Calculated properties

Within r2SCAN+rVV10, a freestanding HfO2 membrane with (100) faces and 6 cation layers, derived from the polar oIII polymorph (Pca2_1) (clean 1×2 slab, polar direction c, 1 V_O and 2 substitutional Dy on Hf sites per 51 Å² cell, dopants in cation layer 2 (surface = 1)) (remark: not checked against measurements; the k-mesh can miss a band edge; 4f levels left out) is found to have an ionisation energy (face near the dopants) of 7.62 eV, an ionisation energy (far face) of 7.67 eV, an electron affinity (face near the dopants) of 3.31 eV, an electron affinity (far face) of 3.36 eV and a calculated band gap (counting any surface states) of 4.31 eV. An O atom (of a hydroxyl; neighbours Ga at 1.96 Å (which has 4 O), Ga at 2.04 Å (5 O); H at 0.966 Å; 0.97 Å from the defect) at interstitial H (charge -1; as a hydroxyl; nearest metals Ga at 2.5 Å, Zn at 2.5 Å, Ga at 2.6 Å, Ga at 2.7 Å and Ga at 2.9 Å) in a-Ga-Zn-O (cation ratio Ga:Zn = 5:1) was studied in LAK ΔSCF on r2SCAN geometries (remark: a learned potential made the glass; metals trap two of the electrons; without the cell's charged background, about 0.2 eV higher per unit of positive charge), where its core-level O 1s binding-energy shift (relative to its element's mean in the defect-free film) equals 0.12 eV.